First-principles data

gaseous Fe(iPr-amd)2, name: bis(N,N'-diisopropylacetamidinato)iron; G0W0@ωB97X-D3(BJ)//ωB97X-D3(BJ) (remark: not checked against measurements); negative of the energy of occupied level 43 relative to vacuum, counted from the highest, degenerate levels grouped 22.0 eV; negative of the energy of occupied level 44 relative to vacuum, counted from the highest, degenerate levels grouped 23.1 eV; negative of the energy of occupied level 45 relative to vacuum, counted from the highest, degenerate levels grouped 23.1 eV; negative of the energy of occupied level 46 relative to vacuum, counted from the highest, degenerate levels grouped 24.6 eV; negative of the energy of occupied level 47 relative to vacuum, counted from the highest, degenerate levels grouped 26.4 eV; negative of the energy of occupied level 48 relative to vacuum, counted from the highest, degenerate levels grouped 28.5 eV